Computed values

EV93 run on rhombohedral YSiO (R-3m) (remark: doubtful) finished: CBM effective mass = 0.30 m_e
r2SCAN+rVV10 run on α-ZrNCl, ultrathin sheet, 3L finished: CBM effective mass = 0.36 m_e
BEEF-vdW run on monoclinic Ba2Ag2Cu2Se3S (Cm) finished: CBM effective mass = 0.25 m_e
mBEEF run on monoclinic Sc2Se3 (P2_1/m) (remark: doubtful) finished: CBM effective mass = 1.05 m_e
r2SCAN meta-GGA run on tetragonal CsRb3Sr4Sb4 (I4mm) finished: CBM effective mass = 0.25 m_e
MGGAC run on monoclinic Cs2H4AsPO8 (C2) finished: CBM effective mass = 0.58 m_e
OFR2 run on Li2CaMgBr6 (R3) finished: CBM effective mass = 0.36 m_e
MS0 run on triclinic Ba2SiGeTe6 (P1) finished: CBM effective mass = 0.61 m_e
HISS run on BiSbTe3 (Pmn21) (remark: doubtful) finished: CBM effective mass = 0.22 m_e
r2SCAN+SOC run on Rb2TeAt6 (I4/m) finished: CBM effective mass = 0.36 m_e
rVV10 run on trigonal Sn2TeS6 (P-31m) finished: CBM effective mass = 0.43 m_e
vdW-DF-cx run on monoclinic MgWO4 (C2/c), ultrathin sheet, 1 monolayer finished: CBM effective mass = 3.01 m_e
r2SCAN meta-GGA run on KAlSeS (C2) finished: CBM effective mass = 0.31 m_e
r2SCAN meta-GGA run on Pb2SnSSe2 (Imm2) (remark: doubtful: the gap is so narrow that the bands may be inverted) finished: CBM effective mass = 0.11 m_e
TPSS run on tetragonal Cs3RbMg4P4 (I4mm) finished: CBM effective mass = 0.42 m_e
r2SCAN+D3(BJ)+SOC run on monoclinic CaCdI4 (C2/m), ultrathin sheet, 2L finished: CBM effective mass = 0.46 m_e
WC run on rhombohedral TlLaInCuCl6 (R3) finished: CBM effective mass = 0.77 m_e
optB88-vdW run on tetragonal Mg4VO5 (I4/m) (remark: not the ground state) finished: CBM effective mass = 0.35 m_e
rVV10 run on LiTlCl4 (C2/m), sheet, 3 layers finished: CBM effective mass = 0.44 m_e
DFT-LDA run on monoclinic Sr4Mg2BiP3 (Cm) finished: CBM effective mass = 0.14 m_e
PBEsol+D3(BJ) run on trigonal Ca2MgS3 (P-3m1) finished: CBM effective mass = 0.44 m_e
HSE03 run on tetragonal Al4SnSiSe2 (I-4) finished: CBM effective mass = 0.35 m_e
r2SCAN+D3(BJ) run on MgAl2Se4 (R-3m) finished: CBM effective mass = 0.21 m_e
HSE12 run on monoclinic AsSeCl (C2/m), ultrathin sheet, 1 monolayer finished: CBM effective mass = 0.45 m_e